DFT results

* MgTi4C2S in P-6m2: DFT (PBEsol) phonon-limited resistivity along the most conductive direction at 300 K 15.71 micro-ohm cm, resistivity anisotropy ρ_max/ρ_min 4.11, ρph(77 K) from Ziman's resistivity formula 1.77 micro-ohm cm, phonon-limited temperature coefficient of resistivity α (300 K) 0.42 % per K, electron mean free time in the Drude model at 300 K 26.2 fs, unscreened plasma energy ħω_p calculated with the PBEsol functional 2.98 eV
* Cu2YbSi2 in I4/mmm, No. 139: DFT (PBEsol) phonon-limited resistivity along the most conductive direction at 300 K 6.64 micro-ohm cm, resistivity anisotropy ρ_max/ρ_min 1.36, ρph(77 K) from Ziman's resistivity formula 1.14 micro-ohm cm, phonon-limited temperature coefficient of resistivity α (300 K) 0.383 % per K, electron mean free time in the Drude model at 300 K 26.8 fs, unscreened plasma energy ħω_p calculated with the PBEsol functional 4.76 eV
* ZnLi2Si in P63/mmc, No. 194: DFT (r2SCAN) phonon-limited resistivity along the most conductive direction at 300 K 15.97 micro-ohm cm, resistivity anisotropy ρ_max/ρ_min 4.64, Ziman resistivity ρe-ph at T = 77 K (r²SCAN) 2.20 micro-ohm cm, phonon-limited (1/ρ)(dρ/dT) at T = 300 K from r2SCAN 0.406 % per K, τ_Drude (300 K, r2SCAN) 25.9 fs, plasma energy ħω_p (r2SCAN) 2.95 eV
* Pd5YP in P4/mmm, No. 123: DFT (PBEsol) phonon-limited resistivity along the most conductive direction at 300 K 18.31 micro-ohm cm, resistivity anisotropy ρ_max/ρ_min 1.56, ρph(77 K) from Ziman's resistivity formula 3.69 micro-ohm cm, phonon-limited temperature coefficient of resistivity α (300 K) 0.37 % per K, electron mean free time in the Drude model at 300 K 20.9 fs, unscreened plasma energy ħω_p calculated with the PBEsol functional 3.12 eV
* ordered ThSb0.5P0.5 in R-3m, No. 166: DFT (PBEsol) phonon-limited resistivity along the most conductive direction at 300 K 23.60 micro-ohm cm, resistivity anisotropy ρ_max/ρ_min 3.49, ρph(77 K) from Ziman's resistivity formula 5.78 micro-ohm cm, phonon-limited temperature coefficient of resistivity α (300 K) 0.355 % per K, electron mean free time in the Drude model at 300 K 22.0 fs, unscreened plasma energy ħω_p calculated with the PBEsol functional 2.68 eV
* HfNi2Sb in P63/mmc, No. 194: DFT (r2SCAN) phonon-limited resistivity along the most conductive direction at 300 K 37.09 micro-ohm cm
* Pd3Ca2Si in R-3m, No. 166: DFT (PBEsol) phonon-limited resistivity along the most conductive direction at 300 K 7.78 micro-ohm cm, resistivity anisotropy ρ_max/ρ_min 2.29, ρph(77 K) from Ziman's resistivity formula 1.79 micro-ohm cm, phonon-limited temperature coefficient of resistivity α (300 K) 0.37 % per K, electron mean free time in the Drude model at 300 K 23.5 fs, unscreened plasma energy ħω_p calculated with the PBEsol functional 4.09 eV
* CaCu5-type Fe5Y: DFT (PBEsol) phonon-limited resistivity along the most conductive direction at 300 K 14.51 micro-ohm cm, average phonon-limited current spin polarization 6 %, absolute value of the average spin polarisation of the phonon-limited current 6 %, maximum spin polarization of the phonon-limited current over all directions 11 %
* Ga5NiSc in P4/mmm, No. 123: DFT (PBEsol) phonon-limited resistivity along the most conductive direction at 300 K 11.22 micro-ohm cm, resistivity anisotropy ρ_max/ρ_min 2.36, square-wire resistivity ρ (w = 8 nm, T = 300 K) 21.3 micro-ohm cm
* Zr2B2S in R-3m, No. 166: DFT (PBEsol) phonon-limited resistivity along the most conductive direction at 300 K 13.79 micro-ohm cm, resistivity anisotropy ρ_max/ρ_min 4.63, ρph(77 K) from Ziman's resistivity formula 1.56 micro-ohm cm, phonon-limited temperature coefficient of resistivity α (300 K) 0.44 % per K, electron mean free time in the Drude model at 300 K 16.1 fs, unscreened plasma energy ħω_p calculated with the PBEsol functional 4.03 eV
* TaPt2 in Immm: DFT (r2SCAN) phonon-limited resistivity along the most conductive direction at 300 K 8.06 micro-ohm cm, resistivity anisotropy ρ_max/ρ_min 4.98, Ziman resistivity ρe-ph at T = 77 K (r²SCAN) 2.52 micro-ohm cm, phonon-limited (1/ρ)(dρ/dT) at T = 300 K from r2SCAN 0.351 % per K, τ_Drude (300 K, r2SCAN) 9.4 fs, plasma energy ħω_p (r2SCAN) 6.15 eV
* Ni3N in R-3c, No. 167: DFT (PBEsol) phonon-limited resistivity along the most conductive direction at 300 K 21.42 micro-ohm cm, resistivity anisotropy ρ_max/ρ_min 1.43, ρph(77 K) from Ziman's resistivity formula 3.46 micro-ohm cm, phonon-limited temperature coefficient of resistivity α (300 K) 0.39 % per K, electron mean free time in the Drude model at 300 K 19.1 fs, unscreened plasma energy ħω_p calculated with the PBEsol functional 3.09 eV